Computed values

Ba2NiZn (R3m); r2SCAN+rVV10; volume: 34.6 Å³/atom
GaAl4Sb5 (R3m), window: 150 450; HSE06 hybrid DFT; scattering efficiency of the strongest Raman line between 150 and 450 cm⁻¹ in HSE06: 1190.3 10⁻⁹ per cm and steradian; scattering efficiency of all the Raman lines between 150 and 450 cm⁻¹, longitudinal ones aside, in HSE06: 3411.0 10⁻⁹ per cm and steradian; share of the strongest Raman line between 150 and 450 cm⁻¹ in the spectrum's area, in HSE06: 33 %; highest vibration at Γ, without the longitudinal shift, in HSE06: 335 cm⁻¹
Tl2SnO3 (Pnma); r2SCANh; static dielectric constant: 19.4
ScRu2P2 (I4/mmm); r2SCAN meta-GGA; formation energy: -1.04 eV/atom